Crystal, Symmetry, Case, Method, Remark, Equilibrium charge state over the whole gap [e]
wurtzite GaN, P6₃mc, pair made of Ga-site In and Ga-site Sc, hybrid DFT (HSE06), shallow levels aren't counted, 0